Computed values

1. amorphous InGaZnO4, O atom (neighbours Ga at 1.92 Å (which has 4 O), Ga at 2.12 Å (5 O), In at 2.16 Å (5 O), In at 2.22 Å (5 O); 3.6 Å from the defect) at interstitial H (charge -1; as H on metal; nearest metals Zn at 1.7 Å, In at 1.9 Å, Zn at 2.6 Å, Zn at 3.4 Å and Ga at 3.4 Å): HSE06 ΔSCF on r²SCAN geometries (remark: not checked against measurements; a learned potential made the glass; usually not the lowest form at this charge; without the cell's charged background, about 0.2 eV higher per unit of positive charge) core-level O 1s binding-energy shift (relative to its element's mean in the defect-free film) 0.77 eV
2. TaN(100) (cubic, clean, distorted), O atom (in OH; bonded to H, and to Ta of the surface) of reacted acetic acid (split into C2H3O (on Ta) and OH (on Ta)), surface concentration Γ = 0.65 nm⁻²: r²SCAN ΔSCF on r²SCAN+rVV10 geometries (remark: not checked against measurements; the thin slab distorts; the surface is metastable, as it has a lower form; the slab is probably too thin, so it may be 0.4 eV off; other products may be lower) core-level O 1s binding-energy shift (relative to O bonded to H and C in gaseous AcOH, after adding the adsorbate-free surface's work function) -5.45 eV, initial-state part of the O 1s shift (relative to O bonded to H and C in gaseous AcOH, after adding the adsorbate-free surface's work function) -2.03 eV, final-state (screening) part of the O 1s shift (relative to O bonded to H and C in gaseous AcOH, after adding the adsorbate-free surface's work function) -3.42 eV
3. SiO2 on (001) silicon, O atom (bonded to 1 Si at 1.64 Å and 1 As at 1.80 Å with an angle of 134°; bonded to the added As; 1.9 Å into the amorphous SiO2 from the interface) at a Si dangling bond (backed by three O) with As in place of the Si (charge 0; 3.0 Å into the amorphous SiO2 from the interface) in a stack: PBEsol ΔSCF on HSE06 geometries (remark: atoms' shifts narrowly missed their lab check; one small model of the interface) core-level O 1s binding-energy shift (relative to the same atom without the defect) -0.48 eV, initial-state part of the O 1s shift (relative to the same atom without the defect) 0.03 eV, final-state (screening) part of the O 1s shift (relative to the same atom without the defect) -0.51 eV
4. amorphous In-Ga-O with In:Ga = 1:1, O atom (neighbours Ga at 2.01 Å (which has 5 O), In at 2.19 Å (5 O), In at 2.21 Å (6 O), Ga at 2.31 Å (4 O); 2.3 Å from the defect) at an O vacancy holding one H (charge +1; as H on metal; the missing O was bonded to 3 In and 1 Ga; nearest metals Ga at 1.8 Å, In at 2.3 Å, In at 2.4 Å, Ga at 3.2 Å and In at 3.3 Å): r²SCAN ΔSCF (remark: not checked against measurements; a learned potential made the glass; without the cell's charged background, about 0.2 eV higher per unit of positive charge) core-level O 1s binding-energy shift (relative to its element's mean in the defect-free film) -0.13 eV